First-principles data

Within r2SCAN+rVV10 with HSE06 band edges, a H_{i} center in rhombohedral InSe (remark: a lower state may be missing; unreliable, as a larger cell changes the relaxation energy greatly) is found to have a reorganization energy for electron capture by the q = 0 defect of 0.13 eV. Within rev-vdW-DF2, Ta(N(CH3)2)N adsorbed on N-terminated ε-TaN(10-11) is found to have an adsorbate net charge from Bader charge analysis of 0.20 e, a work-function difference between the surface with and without the adsorbate, one adsorbate per 1.12 nm² of -0.62 eV and a top harmonic vibrational frequency of the adsorbed species of 3006 cm-1. Within B2GP-PLYP-D3(BJ)//ωB97X-D3(BJ), the gas-phase dissociation tBu → Me2C=CH2 + H (parent molecule: tert-butyl radical) (remark: not checked against measurements) is found to have a ΔE_diss(0 K) of 1.48 eV. H atom transfer from adsorbed CH3 to the Si-terminated C54-TiSi2(111) surface, leaving CH2* was studied in harmonic transition-state theory on r2SCAN+rVV10//rev-vdW-DF2 (remark: the same calculation in rev-vdW-DF2 missed its lab check on barriers), where its log10(kf/s⁻¹) at 200 °C equals 4.3, its log10(kf/s⁻¹) at 300 °C equals 5.7, its log10(kf/s⁻¹) at 400 °C equals 6.8 and its base-10 logarithm of the per-site reverse rate constant in s⁻¹ at 300 °C and unit coverages equals 8.8. Within transition-state theory on rev-vdW-DF2//r2SCAN+rVV10, the reaction [C4H10O3P]* + Ru(tmm)(CO)3 → [C4H10O3P]Ru(tmm)(CO)2* + CO (Ru(tmm)(CO)3 = tricarbonyl(trimethylenemethane)ruthenium) at a full inhibitor layer of butylphosphonic acid (bound by BuPO3H2 + H* → PC4H10O3* + H2; 5.1 per nm²) on silicon (100) surface, 2×1 dimer reconstruction, with one hydrogen atom on each dimer atom (A = 1.18 nm², P = 10 Pa) (remark: not checked against measurements; from a constrained structure, not a true saddle; the final products' energy is unknown; with estimated vibrations) is found to have a log10 of the net rate per site in s⁻¹ at 150 °C, for this reaction in the absence of competing ones of -67.7, a log10 of the net rate per site in s⁻¹ at 250 °C, for this reaction in the absence of competing ones of -54.6 and a log10 of the net rate per site in s⁻¹ at 350 °C, for this reaction in the absence of competing ones of -45.7. Within r2SCAN, an O atom (bonded to 2 In and 1 Ga; 2.86 Å from the defect) at an O vacancy holding two H (charge +2; as one H on metal and a hydroxyl; the missing O was bonded to 2 Ga and 1 Zn; nearest metals Ga at 1.9 Å, Ga at 1.9 Å, Zn at 2.6 Å, In at 3.6 Å and Ga at 3.8 Å) in amorphous InGaZnO4 of low density (5.24 g/cm³) (remark: such values missed their lab check; a learned potential made the glass) is found to have a NQCC C_Q for ¹⁷O of 4.36 MHz and an asymmetry parameter of the nuclear quadrupole interaction of 0.81. hexagonal YPtIn (P-62m) (after r2SCAN structural relaxation) was studied in HSE06, where its mean Fermi velocity vF equals 5.65 ×10⁵ m/s. Within r2SCAN+rVV10, the etch step (*NH)(*O)2SiF + CH3F(g) → (*NH)(*O)SiF2 + *OCH3 (CH3F breaking the Si-O back bond; NH in place of one of the site's O neighbours) on α-cristobalite SiO2(101) at a single-silanol coverage of 4.9 groups/nm² (1.63 nm² supercell) is found to have an E_HOMO (slab, before reaction, vs. vacuum) of -7.45 eV, a lowest unoccupied orbital energy of the initial slab on the absolute vacuum scale of -1.46 eV and a Δμ⊥ per cell (initial surface → TS, outward positive) of 0.28 e Å. An O atom (bonded to 2 Si at 1.60 to 1.64 Å with an angle of 143°; 3.0 Å from the defect's centre; 1.7 Å into the amorphous SiO2 from the interface at the C face (000-1) of 4H-SiC) at interstitial H (charge +1; at the interface at the C face (000-1) of 4H-SiC) in a stack of 4H-SiC with SiO2 films on its polar faces was studied in PBEsol ΔSCF on HSE06 geometries (remark: atoms' shifts narrowly missed their lab check; one small model of the interface), where its O 1s core-level shift relative to the same atom in the defect-free structure equals 0.78 eV, its ΔEB^initial(O 1s) vs. the same atom without the defect equals 0.78 eV and its ΔEB^final(O 1s), screening term only, vs. the same atom without the defect equals 0.00 eV. Within ωB97M-V//ωB97X-D3(BJ), the gas-phase reaction MoO2Br2 + SiH(OSiH3)3 → MoH(O)2Br + SiBr(OSiH3)3 (second reactant: a molecular model of a hydride; surface modeled: silica) is found to have a κ_Eckart (highest TS, 100 °C) of 1, a κ_Eckart (highest TS, 200 °C) of 1, a κ_Eckart (highest TS, 300 °C) of 1 and a κ_Eckart (highest TS, 400 °C) of 1. Within PBEsol ΔSCF on r2SCAN+rVV10 geometries, a C atom (bonded to 3 H and Al) of intact adsorbed AlMeCl2 on clean NiAl(110) (adsorption density 1.08 nm⁻²) (remark: its lab check passed, but had no case like this) is found to have a C 1s binding energy (referenced to the Fermi level, calibrated to one measured line) of 283.19 eV. Within RPBE on rescaled rev-vdW-DF2 geometries, the Si-terminated TaSi2(10-12) slab with one Cu atom substituted for Si in its uppermost atomic plane (remark: the same calculation in rev-vdW-DF2 missed its lab check on pure metals; metastable, as a structure with a displaced host atom lies lower) is found to have an E_f(Cu_Si) with respect to solid Cu and Si of 1.58 eV and a segregation energy ΔE_seg referenced to a like site 4.2 Å beneath the surface (negative values favour this site) of 0.32 eV. Within r2SCAN, Mg on Nb's site at the coherent twin boundary on (112) in cubic Nb (Im-3m) (laterally displaced from the ideal structure) is found to have a Bader charge of Mg at the site nearest the fault plane of 1.50 e, a shortest interatomic distance from Mg at the site adjacent to the fault plane (closest site) of 2.883 Å, a Bader charge of Mg far from the fault of 1.50 e, a distance between Mg and its closest neighboring atom, far from the fault of 2.924 Å and a defect relaxation volume away from the fault, in the bulk-like region of 1.5 Å³. Within r2SCAN, wurtzite Ga0.75Sc0.25N with Al on 25% of the cation sites (stress-free, one quasi-random Ga24Sc12Al12N48 cell) (remark: the same calculation in HSE06 missed its lab check) is found to have a computed bandgap energy (counting any defect levels) of 3.34 eV. Within r2SCAN+rVV10, the reaction Y-O + H2O → Y-OH + H-O of one molecule with one Y-O bond in amorphous-phase Y2O3 (at one 2.27 Å bond picked for a low product and as typical, with the attacked Y bonded to 7 O, and the leaving O to 4 Y at angles of 93°, 123° and 133° to the bond) (remark: not checked against measurements; a learned potential made the glass; other bonds change too; the search is unsure in glasses with a metal) is found to have an energy of the unreacted molecule adjacent to the bond vs. the isolated molecule and guest-free glass of 0.38 eV. Within r2SCAN+rVV10, a top Zn atom (originally bonded to 4 F and 1 O) carrying 2 hfac (the surface has 2 F fewer) on fluorinated wz-ZnO(10-10), 11.9 F nm⁻² (surface unit cell of 1.34 nm²) (remark: the surface is metastable, as it has a lower form) is found to have a q_Bader(Zn) of 1.46 e, a sum of the Bader charges of the ligands of -1.50 e, a distance the Zn atom is displaced outwards of 0.11 Å, a minimum Zn-surface bond length of 2.04 Å and a no. of Zn-surface bonds left of 3. outward diffusion of C at the Co/Si-terminated CoSi(100) surface (1.3 C atoms/nm², from its most stable site 2.15 to 4.3 Å deep to that up to 2.15 Å deep) was studied in r2SCAN+rVV10 + harmonic transition-state theory on rescaled rev-vdW-DF2 geometries and vibrations (remark: not checked against measurements; the slab may have a lower magnetic state), where its log₁₀ rate constant (s⁻¹) at 200 °C equals 9.6, its log₁₀ rate constant (s⁻¹) at 300 °C equals 10.3 and its log₁₀ rate constant (s⁻¹) at 400 °C equals 10.7. Within HSE06 (relaxed in HSE06) + transition-state theory with r2SCAN prefactors, interstitial H in amorphous In-Ga-Zn oxide (In:Ga:Zn = 3:1:1) (mean over samples) (remark: a learned potential made the glass; the activation energy is too high, to judge by measurements) is found to have a log10 of the defect diffusion coefficient in cm²/s at 100 °C, with the Fermi level at the CBM and trapping at charge -1 of -18.5, a log10 of the defect diffusion coefficient in cm²/s at 200 °C, with the Fermi level at the CBM and trapping at charge -1 of -14.8, a log10 of the defect diffusion coefficient in cm²/s at 300 °C, with the Fermi level at the CBM and trapping at charge -1 of -12.4 and a log10 of the defect diffusion coefficient in cm²/s at 400 °C, with the Fermi level at the CBM and trapping at charge -1 of -10.8. the gas-phase dissociative ionization e⁻ + MnOCl2 → MnOCl + Cl⁺ + 2 e⁻ was studied in CCSD(T)//ωB97X-D3(BJ) (remark: not checked against measurements; some of this molecule's thresholds have a large triples correction; spin-contaminated), where its thermodynamic threshold energy at 0 K equals 15.84 eV. the oxidative reaction of H2SO5 with the Si–H bond of the silicon model cluster Si(SiH3)3–H in aqueous medium (3 additional explicit water molecules, 1 M preassociated etchant, single-step oxidation) was studied in PBE0-D3(BJ)/SMD//B3LYP-D4 (remark: this method missed its lab check), where its ΔG(separated reactants → reactant complex) at 25 °C equals 39.0 kJ mol⁻¹, its Gibbs energy of the transition state relative to the separated reactants (Si-O forms, H-O forms, Si-H breaks, O-O breaks and H transfer, 25 °C) equals 108.4 kJ/mol and its product-complex free energy at 25 °C, referenced to the free reactants equals -391.1 kJ mol⁻¹. A free-standing 2.36 nm thick (111) film of Al3Sc (Pm-3m) (10 atomic layers, 300 K, current along [1-21]) was studied in PBEsol on rescaled r2SCAN geometries (remark: not checked against measurements), where its conductance per unit width in the ballistic limit equals 12.0 G₀/nm, its area-normalized ballistic conductance equals 0.395 ×10¹⁵ S/m², its ballistic conductance per area normalized to the bulk value equals 0.696 and its relative conductivity σ/σ_bulk (constant-τ approximation, same τ for both) equals 0.419. Within r2SCAN, an extra Ru atom in fluorosilicate glass (SiOF) with 7% F (charge +2, mean over cells' lowest sites) (remark: this method missed its lab check; the glass is a bond-switching model) is found to have a distance from Ru to its nearest neighbor of 2.20 Å. V_O near the m-HfO2(001)/a-SiO2 interface (3.5 Å from interface 2 in a-SiO2, coordinated by 2 Si) was studied in HSE06 (remark: one site in one model; a metastable level; includes a wider rearrangement of the stack; this method missed its lab check), where its trap level Et(+2/+1) above EV of monoclinic HfO2 equals 2.91 eV, its (+2/+1) charge transition level below the CBM of monoclinic HfO2 equals 2.77 eV, its +2/+1 trap level above the valence band edge of amorphous SiO2 equals 3.52 eV and its trap level (+2/+1) below EC of a-SiO2 equals 3.96 eV. A Fe_{Ga} center in β-Ga2O3 (C2/m) (octahedral Ga site, charge +2, 3 unpaired electrons) was studied in HSE06, where its Fe–O distance to the 2 nearest O neighbors equals 1.82 Å, its Fe–O bond-stretching force constant (2 nearest O neighbours) equals 8.2 eV/Å², its distance between Fe and its 3rd closest O neighbor equals 1.85 Å, its spring constant for stretching between iron and the 3rd closest oxygen atom equals 7.7 eV/Å², its separation between iron and its 4th closest neighboring oxygen atom equals 1.91 Å and its Fe–O stretching force constant for the 4th nearest O atom equals 5.0 eV/Å².